Crystal	Symmetry	Case	Theory	Remark	Ionisation energy [eV]
Zr3GeO8(101) slab	No. 121	outermost layer O, subsurface Zr, from the bulk band edges	DFT-r2SCAN	-	6.56
rubidium magnesium chloride (RbMgCl3)	No. 194	(10-12)-oriented surface, outermost layer a half-occupied layer of Cl, subsurface Mg, from the bulk band edges	DFT-HSE06	-	8.35
Er3CuSnS7	P63	(10-10) surface, ending in half a plane of Cu over S, from the bulk band edges	DFT-r2SCAN	4f levels left out	6.04
LiSr2ReN4	P21/m	(10-2) surface, ending in SrN (out of Sr2N) over Sr (out of Sr2N) and N, from the bulk band edges	DFT-r2SCAN	-	3.00
LiEu4(CN2)3I3	P63/mmc	(11-21) surface, ending in N over I, Eu, N, LiC2 (out of LiC3), N, Eu, I, N and Eu2I, from the bulk band edges	DFT-HSE06	-	3.56
Bi2S3	C2/m	(20-1) surface, ending in S over S and 2 Bi, from the bulk band edges	DFT-HSE06	-	6.24
calcium acetylide (CaC2)	No. 139	(310)-oriented surface, outermost layer a half-occupied layer of CaC2, subsurface CaC2, from the bulk band edges	DFT-HSE06	-	6.01
UP2S7(113) slab	No. 70	outermost layer a half-occupied layer of S, subsurface S, a half-occupied layer of S and PS, from the bulk band edges	r2SCAN+rVV10	-	6.36
TiGeO4(101) slab	No. 119	outermost layer O, subsurface Ti, from the bulk band edges	DFT-HSE06	-	8.14
TaMoO4(010) slab	No. 65	outermost layer O, subsurface TaMoO2, from the bulk band edges	r2SCAN+U	-	5.55
X1-lutetium orthosilicate(100) slab	-	outermost layer O, subsurface LuO, from the bulk band edges	DFT-r2SCAN	-	6.45
Ba4P2O(001) slab	No. 139	outermost layer Ba, subsurface P, from the bulk band edges	r2SCAN+rVV10	-	3.13